Computed values

| formula | symmetry | case | theory | result |
|---|---|---|---|---|
| double perovskite barium lutetium tantalate | - | - | DFT-r2SCAN | high-frequency dielectric constant 4.35; frequency of the softest optical mode at the Brillouin-zone center -7 cm-1; highest phonon frequency at Γ with the non-analytical term correction 825 cm-1 |
| BaTh₂N₃ | #164 | (01-12)-oriented surface | DFT-r2SCAN | surface formation energy 0.81 J/m² |
| Li₂Si₂O₅ (lithium disilicate) | #60 | - | DFT-r2SCAN | energy relative to competing phases 2 meV/atom |
| Pd₃Rh-covered Rh(111) subjected to +2% strain at T = 200 °C | - | - | VASP (RPBE) | d-band centre (εd) -1.97 eV; minimum exchange energy with the second layer 0.40 eV; CO adsorption energy E_ads -1.66 eV; adsorbate–substrate stretch frequency of on-top CO 491 cm-1; ν(C–O) of atop CO 2026 cm-1 |
| Rb₂GeTeO₆ | #146 | - | DFT-r2SCAN | total magnetic moment per atom 0.00 μB/atom |
| Fe₈Co₁₅B₆ | #225 | - | DFT-r2SCAN | formation enthalpy -0.10 eV per atom |
| CaNi₄Cd₂ | #136 | - | DFT-r2SCAN | density 7.39 g cm⁻³; cohesive energy (E_coh) 3.23 eV per atom; electronic density of states at the Fermi level N(EF) 0.591 per eV per atom |
| 0.8 um In₄AsP₃ (dopant conc. 2E+16 cm-3) | - | - | VASP (mBJ) | voltage at breakdown 36.0 V; base-10 logarithm of the tunnel current density at breakdown -9.29 A/cm²; electron threshold energy for impact ionization 3.18 eV; electron drift velocity at the onset of breakdown 0.498 10⁷ cm/s |
| zinc aluminate spinel | #227 | - | DFT-PBEsol | total magnetic moment per atom 0.00 μB/atom |
| orthorhombic potassium cadmium fluoride | #62 | - | r²SCAN+rVV10 | formation enthalpy -2.73 eV per atom |
| ThPd2 | I4/mmm | (001) surface | RPBE | hydrogen adsorption energy calculated with the RPBE functional -0.35 eV; CO adsorption energy (RPBE) -0.56 eV; RPBE-calculated ΔE_ads(H) − ΔE_ads(CO) 0.21 eV |
| Mg3Pt3Bi2Sb | P3m1 | - | DFT-r2SCAN | computed band gap 0.00 eV |